First-principles data

According to HSE12, GaCu₃Sr in No. 107 has a DOS near EF (about ±0.2 eV) of 0.333 states/eV per atom.
According to r2SCAN meta-GGA, MgCa₂Se₃ in No. 164 (on the lattice of Ca2MgS3) has an avg. NN distance rNN of 2.743 Å and an average distance from the Se site to its 6 nearest neighbors of 2.769 Å.